When TiBr4 adsorbed on a full inhibitor layer of (dimethylamino)trimethylsilane (bound by SiMe3(NMe2) + H* → SiC3H9* + C2H7N; 2.8 per nm²), less one molecule per cell, on amorphous SiO₂ film surface with an areal OH density of 4.1/nm² (in-plane cell area 1.45 nm²) is calculated with HSE06-D3(BJ)//r2SCAN+rVV10 (remark: not checked against measurements; one patch of a glass that a learned potential made; the slab has a lower form), the ΔE_ads for the molecularly adsorbed state (negative = stable) is -0.73 eV.
When H2 adsorbed on a full inhibitor layer of benzotriazole (bound by benzotriazole → C6H4N3* + ½ H2; 5.0 per nm²) on clean (100)-oriented TiN surface (in-plane cell area 1.78 nm²) is calculated with optB88-vdW//r2SCAN+rVV10 (remark: r2SCAN+rVV10 missed its lab check on layers' densities and losses), the ΔE_ads for the molecularly adsorbed state (negative = stable) is -0.14 eV.
We ran r2SCAN+rVV10 on tetrakis(dimethylamido)hafnium adsorbed on a full inhibitor layer of (tert-butyl)(dimethylamino)dimethylsilane (bound by SiMe2(tBu)(NMe2) → SiC8H20N* + ½ H2; 2.0 per nm²) on clean W(110) surface (in-plane cell area 1.48 nm²) (remark: not checked against measurements) and found that its ΔE_ads for the molecularly adsorbed state (negative = stable) is -0.75 eV.
We ran HSE06-D3(BJ)//r2SCAN+rVV10 on (cyclopentadienyl)tris(dimethylamido)zirconium adsorbed on a full inhibitor layer of butanethiol (bound by BuSH + OH* → C4H9S* + H2O; 3.3 per nm²), less one molecule per cell, on amorphous HfO₂ film surface with an areal OH density of 6.7/nm² (in-plane cell area 1.19 nm²) (remark: not checked against measurements; one patch of a glass that a learned potential made) and found that its ΔE_ads for the molecularly adsorbed state (negative = stable) is -1.07 eV.
When tetrakis(dimethylamido)hafnium adsorbed on a full inhibitor layer of aniline (bound by aniline → aniline*; 1.3 per nm²), less one molecule per cell, on clean Ir(111) surface (in-plane cell area 1.59 nm²) is calculated with optB88-vdW//r2SCAN+rVV10 (remark: not checked against measurements), the ΔE_ads for the molecularly adsorbed state (negative = stable) is -2.50 eV.
We ran rev-vdW-DF2//r2SCAN+rVV10 on MoCl5 adsorbed on a full inhibitor layer of (dimethylamino)trimethylsilane (bound by SiMe3(NMe2) → SiC3H9* + C2H6N*; 1.1 per nm²) on Ru(0001), with a quarter layer of O in hcp hollows (2×2) (1.76 nm² cell) (remark: not checked against measurements; the inhibitors move aside, over an unknown barrier) and found that its ΔE_ads for the molecularly adsorbed state (negative = stable) is -3.52 eV.
We ran rev-vdW-DF2//r2SCAN+rVV10 on H2O adsorbed on a full inhibitor layer of butylphosphonic acid (bound by BuPO3H2 → PC4H10O3* + H*; 2.8 per nm²) on wurtzite CoO(0001) with 5.7 bridging OH per nm² (a model of cobalt's native oxide) (1.40 nm² cell) (remark: r2SCAN+rVV10 missed its lab check on layers' densities and losses; includes a rearrangement of the surface; this method nearly closes the oxide's gap) and found that its ΔE_ads for the molecularly adsorbed state (negative = stable) is -0.53 eV.
When (benzene)(1,3-cyclohexadiene)ruthenium adsorbed on a full inhibitor layer of butanethiol (bound by BuSH → C4H9S* + ½ H2; 6.1 per nm²), less one molecule per cell, on clean Cu(111) surface (in-plane cell area 1.48 nm²) is calculated with optB88-vdW//r2SCAN+rVV10 (remark: not checked against measurements), the ΔE_ads for the molecularly adsorbed state (negative = stable) is -0.77 eV.
When MoCl5 adsorbed on a full inhibitor layer of pyridine (bound by pyridine → C5H4N* + ½ H2; 4.2 per nm²), less one molecule per cell, on clean Pt(111) surface (in-plane cell area 1.67 nm²) is calculated with r2SCAN+rVV10 (remark: not checked against measurements; the inhibitors move aside, over an unknown barrier), the ΔE_ads for the molecularly adsorbed state (negative = stable) is -2.41 eV.
We ran HSE06-D3(BJ)//r2SCAN+rVV10 on H2 adsorbed on AlN(0001), with NH2 on three in four of the top Al atoms and NH3 on the rest, carrying the product of N-H* + MoCp2H2 → N-MoH2(C5H5)* + CpH (in-plane cell area 1.00 nm²) (remark: not checked against measurements; the polar slab has an unscreened field; the precursor's own reaction is doubtful) and found that its ΔE_ads for the molecularly adsorbed state (negative = stable) is -0.10 eV.
We ran HSE06-D3(BJ)//r2SCAN+rVV10 on bis(tert-butylimido)bis(dimethylamido)molybdenum adsorbed on a full inhibitor layer of acetic acid (bound by AcOH + OH* → C2H3O2* + H2O; 5.4 per nm²), less one molecule per cell, on amorphous Al₂O₃ film surface with an areal OH density of 7.2/nm² (in-plane cell area 1.11 nm²) (remark: not checked against measurements; crowded by its periodic images; one patch of a glass that a learned potential made; the reference layer relaxed to a lower form; the slab has a lower form) and found that its ΔE_ads for the molecularly adsorbed state (negative = stable) is -1.20 eV.
When tris(acetylacetonato)rhodium adsorbed on amorphous Si₃N₄ with 4.3×10¹⁴ cm⁻² NH₂ and 4.3×10¹⁴ cm⁻² NH (in-plane cell area 2.33 nm²) is calculated with r2SCAN+rVV10 (remark: not checked against measurements; one patch of a glass that a learned potential made; the slab has a lower form), the ΔE_ads for the molecularly adsorbed state (negative = stable) is -1.10 eV.
We ran r2SCAN+rVV10 on H2 adsorbed on a-TiO₂ with 4.1 OH nm⁻², bearing O-Ru(C₅H₅)(CO)₂* from O-H* + CpRu(CO)2Et → O-Ru(C₅H₅)(CO)₂* + C₂H₆ (in-plane cell area 1.46 nm²) (remark: not checked against measurements; one patch of a glass that a learned potential made) and found that its ΔE_ads for the molecularly adsorbed state (negative = stable) is -0.09 eV.
We ran r2SCAN+rVV10 on Mo(CO)6 adsorbed on bare tetragonal W₂N(001), β-Mo₂N-type (in-plane cell area 1.46 nm²) (remark: not checked against measurements; a lower, reacted state exists; its electronic state is in doubt; the slab has a lower form) and found that its ΔE_ads for the molecularly adsorbed state (negative = stable) is -4.68 eV.
We ran optB88-vdW//r2SCAN+rVV10 on H2 adsorbed on a full inhibitor layer of butanethiol (bound by BuSH + OH* → C4H9S* + H2O; 4.1 per nm²) on amorphous MoO3 with 4.1 OH per nm² (a model of molybdenum's native oxide) (1.46 nm² cell) (remark: r2SCAN+rVV10 missed its lab check on layers' densities and losses; one patch of a glass that a learned potential made) and found that its ΔE_ads for the molecularly adsorbed state (negative = stable) is -0.10 eV.
We ran RPBE//r2SCAN+rVV10 on isopropoxodimethylaluminium adsorbed on disordered RuO2 layer on Ru(0001), with 3.8 OH per nm² (a model of ruthenium's native oxide) (1.57 nm² cell) (remark: not checked against measurements; a lower, reacted state exists; its electronic state is in doubt; one patch of a glass that a learned potential made; the adsorbed molecule has a nearly broken bond; the reference surface relaxed to a lower form) and found that its ΔE_ads for the molecularly adsorbed state (negative = stable) is -0.68 eV.